amorphous InGaZnO4 of low density (5.24 g/cm³), O atom (bonded to 2 In, 1 Ga and 1 Zn; 2.79 Å from the defect) at interstitial H (charge -1; as a hydroxyl; nearest metals In at 2.5 Å, In at 2.7 Å, Zn at 2.8 Å, In at 2.8 Å and In at 3.1 Å) by r2SCAN (remark: such values missed their lab check; a learned potential made the glass; metals trap two of the electrons, and in HSE06 such forms are almost never as stable as charge +1; includes a lasting rearrangement of the glass) → NQCC C_Q for ¹⁷O 2.78 MHz, electric field gradient asymmetry parameter 0.74